Q: What does DFT (PBEsol) give for SnSi2C in #160?
A: The mean atomic volume is 17.9 Å³/atom.